Calculated properties

| compound | case | theory | H-S distance (broken bond, in the product) [Å] | H-S Mayer bond order (broken bond, in the product) | H-O distance (new bond in the product) [Å] | H-O Mayer bond order (new bond in the product) | Si-S distance (new bond in the product) [Å] | Si-S Mayer bond order (new bond in the product) |
|---|---|---|---|---|---|---|---|---|
| the gas-phase reaction CH3CH2SH + cyclo[OSiH2OSiH2OSiH2OSiH2] → CH3CH2SSiH2OSiH2OSiH2OSiH2OH | second reactant: a molecular model of a siloxane ring of four Si; surface modeled: silica | ωB97X-D3(BJ) | 2.39 | 0.10 | 0.97 | 0.89 | 2.12 | 1.12 |